Computed values

- CsCdCoH6 (P312), at a pressure of 3 GPa: vdW-DF3-opt1 calculated Eg 1.9 eV
- ZrSiO4 (I41/amd), -1% biaxial strain in the (110) plane: HSEsol calculated lowest direct band-gap energy E_dir 6.728 eV
- Au5Al (Pmmn): HISS calculated Eg 0.0 eV
- TiNbSi4 (F222), ε_[010] = -2.4%, uniaxial: r2SCAN cell volume per atom 14 A^3/atom
- Nb5Pd (Cmmm): SevenNet-0 (machine-learned potential) (remark: without LO-TO splitting) top zone-centre optical mode 167 cm-1
- ordered TlAlSe1.5S0.5 (Pm): r2SCAN mh* (harmonic average over directions) 1.032 m₀, median energy of optical transitions 5.527 eV
- NbWB2 (Amm2): MS0 DOS within ~0.4 eV of EF 0.344 states/eV per atom
- PtIrGeSi (Pm): SevenNet-0 (machine-learned potential) (remark: without LO-TO splitting) top zone-centre optical mode 342 cm-1
- InGa4N3Sb2 (Imm2): r2SCAN cell volume per atom 19 A^3/atom
- Pb3Mg2S5 (R3m): HSE06 calculated lowest direct band-gap energy E_dir 2.179 eV
- CaCo2Ge2 (I4/mmm): PBEsol+U+SOC DOS within ~0.4 eV of EF 0.557 states/eV per atom
- EuLiP (P63/mmc): PBEsol density ρ 5.450 g/cm³, average nearest-neighbor distance ⟨dNN⟩ 2.663 Å, a 4.258 Å, c 7.367 Å, average distance from the Eu site to its 12 nearest neighbors 3.072 Å